Hf0.5Zr0.5O2 (polar orthorhombic Pca2₁) doped with Sc on 6.25% of the cation sublattice and charge-balanced by vacancies on 1.56% of O sites, (111) film at -3% biaxial strain, one quasi-random Hf15Zr15Sc2O63 cell, uniform polarization reversal with oxygen crossing the cation planes, through Pbcm / r²SCAN+rVV10 / volume per cation site (at the transition state) 31.79 Å³ / theoretical band gap (at the transition state) 3.45 eV
Sn-doped antipolar o-HfO2 (Pbca) with Sn on 3.12% of cation sites and 3.12% of O sites vacant without charge compensation, stress-free, one quasi-random Hf31SnO62 cell / r²SCAN+rVV10 / volume per cation site 32.88 Å³
HfO2 (polar orthorhombic Pca2₁) doped with Eu on 6.25% of the cation sublattice and charge-balanced by vacancies on 1.56% of O sites, stress-free, one quasi-random Hf30Eu2O63 cell / r²SCAN+rVV10 / volume per cation site 33.59 Å³ / mean polar displacement of the anions from their fluorite sites 0.275 Å
non-polar orthorhombic (Pbcn) Hf0.5Zr0.5O2 with Te on 12.5% of the cation sites, stress-free, one quasi-random Hf14Zr14Te4O64 cell / r²SCAN+rVV10 / volume per cation site 36.59 Å³
zinc blende GaN with Ca on 16.7% of the cation sites and Ta on 8.33% of the cation sites, stress-free, one quasi-random Ga36Ca8Ta4N48 cell / r²SCAN+rVV10 / volume per cation site 24.97 Å³
antipolar orthorhombic (Pbca) Hf0.5Zr0.5O2 with Y on 18.8% of the cation sites and compensating vacancies on 4.69% of the O sites, stress-free, one quasi-random Hf13Zr13Y6O61 cell / r²SCAN+rVV10 (remark: the antipolar phase is strongly distorted; a more distorted form of the stress-free antipolar phase is lower) / volume per cation site 34.22 Å³
polar orthorhombic (Pca21) HfO2, (111) film at -1% biaxial strain / r²SCAN+rVV10 / volume per cation site 32.71 Å³ / mean polar displacement of the anions from their fluorite sites 0.293 Å / mean in-plane stress (positive if tensile) -4.3 GPa
titanium-doped Hf0.5Zr0.5O2 in the polar Pca2_1 phase, Ti on 6.25% of cation sites, (111) film at 0% biaxial strain, one quasi-random Hf15Zr15Ti2O64 cell / r²SCAN+rVV10 / volume per cation site 33.20 Å³ / mean polar displacement of the anions from their fluorite sites 0.283 Å / mean in-plane stress (positive if tensile) -0.2 GPa